DFT results

Within r²SCAN-D4//ωB97X-D3(BJ), the formation of PtH2Cl2(CO)2 from PtCl2(CO)2 and H2 by gas-phase oxidative addition (remark: the same calculation in ωB97M-V missed its lab check on transition metals' reaction enthalpies) is found to have a ΔH of reaction at 298 K of 92.1 kJ/mol.

the reaction P2* → 2 P* on Ni-terminated δ-Ni2Si(100) (axes b < a < c) was studied in rev-vdW-DF2 (remark: not checked against measurements; the surface itself rearranges), where its ΔrE for separately adsorbed species equals -0.56 eV.

gaseous SiHClBr⁻ (singlet, anion of: bromochlorosilyl radical) was studied in ωB97X-D3(BJ), where its harmonic normal-mode frequency no. 1 of 6 counted from the lowest equals 127 1/cm, its harmonic normal-mode frequency no. 2 of 6 counted from the lowest equals 318 1/cm, its harmonic normal-mode frequency no. 3 of 6 counted from the lowest equals 406 1/cm, its harmonic normal-mode frequency no. 4 of 6 counted from the lowest equals 732 1/cm, its harmonic normal-mode frequency no. 5 of 6 counted from the lowest equals 770 1/cm and its harmonic normal-mode frequency no. 6 of 6 counted from the lowest equals 1991 1/cm.

Within HSE06-D3(BJ)//r²SCAN+rVV10, the reaction O-H* + Si(nPr)Cl3 → O-Si(nPr)Cl2* + HCl (Si(nPr)Cl3 = trichloro(propyl)silane) on a-Al2O3 with a surface OH coverage of 7.2 per nm² (surface cell area 1.11 nm²) (remark: r2SCAN+rVV10 missed its lab check on barriers; includes a surface proton's move; one patch of a glass that a learned potential made; other bonds change too; the slab has a lower form) is found to have a barrier height measured from the adsorbed state of 0.18 eV.

Within RPBE//rev-vdW-DF2, Ru(chd) adsorbed on Ru(10-15) (chd: 1,3-cyclohexadiene) (remark: the same calculation in rev-vdW-DF2 missed its lab check) is found to have a formation energy with Ru(s), CH4(g) and H2(g) as reference states of 6.06 eV.

Within r²SCAN+rVV10, a surface Si atom (bonded to 4 O, and to N of the adsorbate; 1.4 Å below the adsorbate-free surface's top heavy atom) beside intact adsorbed SiMe3(NHSiMe3) on dried non-crystalline SiO2 with strained, surface-exposed Si and free OH at an areal density of 1.4 nm⁻² (0.69 nm⁻² coverage) (remark: one small patch, and a learned potential made the glass; the surface is metastable, as it has a lower form) is found to have a length of the shortest silicon–oxygen bond of 1.68 angstrom, a Si-O bond length (max) of 1.77 angstrom and a r(Si_surf–N_ads) of 1.91 angstrom.

the first transition state in the aqueous cleavage of the Si-C bond of SiF3-CH3 (a cluster model of a low-k organosilicate) by F⁻ (3 further explicit waters, etchant at 1 mol/L, associative path; at this point: Si-F forms and Si-O forms) was studied in ωB97M-V/SMD//B3LYP-D4, where its Wiberg bond order (WBO) of the silicon–carbon bond to the leaving group equals 0.79, its intrinsic atomic orbital (IAO) charge on the Si center equals 1.94 e and its IAO charge q(C) of the leaving atom equals -0.94 e.

scission of surface-bound COH into surface-bound OH and a carbon adatom on Mo(110) was studied in optB88-vdW//rev-vdW-DF2 (remark: the same calculation in rev-vdW-DF2 missed its lab check), where its ETS − EIS, with the adsorbed reactant as initial state equals 0.69 eV.

Within LAK + Landauer transport, the fcc Cu(111) / 12 Si atoms per nm² / fcc Cu(111) junction (listed from the bottom up, close-packed rows parallel, the two leads twinned) (remark: the same calculation in r2SCAN missed its lab check on sharp joins of pure metals; an idealized interface; a lower structure may exist) is found to have a resistance-area product of 0.439 fΩ m², an average reflection probability R of 32.9 % and a Landauer conductance per unit area of 0.7499 ×10¹⁵ S/m².

The reaction SiH3Cl(g) → SiH2Cl* + H* (dissociative adsorption) at facing atoms of two dimer rows (bare Si and bare Si) on clean Si(001)-(2×1) surface (cell area 2.36 nm²) was studied in r²SCAN+rVV10 (remark: this method missed its lab check on barriers), where its intrinsic activation energy (adsorbed state to transition state) equals 0.06 eV, its barrier height measured from the separated reactants equals -0.42 eV, its backward energy barrier equals 1.46 eV and its overall kinetic barrier (largest E_later − E_earlier over all pairs of states) equals 0.06 eV.

Within r²SCAN+rVV10, bis(ethylcyclopentadienyl)ruthenium adsorbed on a full inhibitor layer of (dimethylamino)trimethylsilane (bound by SiMe3(NMe2) + H* → SiC3H9* + C2H7N; 3.4 per nm²), less one molecule per cell, on amorphous InGaZnO4 with 6.9 OH per nm² (1.16 nm² cell) (remark: not checked against measurements; one patch of a glass that a learned potential made; the slab has a lower form) is found to have a molecular adsorption energy (negative if bound) of -0.73 eV.

An ordered monolayer of the amine C12H27N (R-NH2 → RNH2*, R = dodecyl) on bare Cu2O(111) (4.84 molecules per nm², 3 per cell) was studied in rev-vdW-DF2 (remark: this kind of calculation missed its lab check; such tilts were far too large; a non-stoichiometric surface may be more stable; not every molecule is bonded to the surface; includes a rearrangement of the surface), where its tail tilt ⟨θ⟩ from the surface normal equals 32.7 deg.